Computed values

Crystal	Symmetry	Case	Theory	Remark	Isotropic ⁷³Ge hyperfine coupling a [MHz]	Axial ⁷³Ge hyperfine coupling b (A∥ = a + 2b) [MHz]
rutile GeO2	-	Cd_{Ge} defect, charge -1, spin 1/2, about D2h symmetry, nucleus: Ge with 6 O at 1.87 to 1.91 Å, 5.76 Å from the atom with the most spin, mean of 2 alike	r2SCAN on HSE06 geometries	the isotropic part lacks core polarization	0.93	-0.02
diamond-cubic Ge	Fd-3m	Co on Ge's site, at the measured lattice, charge -1, spin 1, about C3v symmetry, nucleus: Ge with 4 Ge at 2.44 to 2.46 Å, 3.98 Å from the atom with the most spin, mean of 6 alike	r2SCAN on HSE06 geometries	sensitive to the k-mesh; the isotropic part lacks core polarization	-7.14	-0.47
zinc-blende Si0.5Ge0.5	-	Co_{i} defect, an ordered alloy, charge 0, spin 3/2, about Td symmetry, nucleus: Ge with 4 Si at 2.40 Å, 4.81 Å from the atom with the most spin, mean of 4 alike	r2SCAN on HSE06 geometries	the isotropic part lacks core polarization	-2.86	-0.07
alpha-Al2O3	-	Ge_{Al}–Ca_{Al} center, charge -1, spin 1/2, about C3 symmetry, nucleus: Ge with 6 O at 2.02 to 2.05 Å, part of the defect and with the most spin	r2SCAN on HSE06 geometries	this charge is never the stable one; the isotropic part lacks core polarization	-1556	-2.38
diamond (C)	-	Mg_{C}–Ge_{C} center, charge -1, spin 1/2, about Cs symmetry, nucleus: Ge with 4 C at 1.86 to 2.01 Å and 1 Mg at 2.25 Å, part of the defect, 2.01 Å from the atom with the most spin	PBEsol on HSE06 geometries	the isotropic part lacks core polarization	-11.1	-1.20
4H-SiC	-	Ge_{Si}–Al_{Si} center, 4H polytype, charge 0, spin 1/2, on the hexagonal site of Si and the hexagonal site of Si, about C1 symmetry, nucleus: Ge with 4 C at 1.95 to 1.98 Å, part of the defect, 4.84 Å from the atom with the most spin	r2SCAN on HSE06 geometries	probably depends on the cell's size; the isotropic part lacks core polarization	7.62	-1.29
wurtzite AlN	-	V_{Al}–Ge_{Al} center, charge +1, spin 3/2, about Cs symmetry, nucleus: Ge with 4 N at 1.81 to 1.89 Å, part of the defect, 3.75 Å from the atom with the most spin	HSE06	the isotropic part lacks core polarization	1.26	-0.03
rock-salt MgO	-	Ge_{Mg} defect, charge +1, spin 1/2, about Oh symmetry, nucleus: Ge with 6 O at 2.07 to 2.11 Å, part of the defect and with the most spin	PBEsol on HSE06 geometries	this charge is never the stable one; the isotropic part lacks core polarization	-1317	0.00
Si-I	-	S_{Si}–Ge_{Si} center, charge +1, spin 1/2, about C3v symmetry, nucleus: Ge with 3 Si at 2.36 Å, part of the defect and with the most spin	HSE06	the isotropic part lacks core polarization	-51.3	-18.4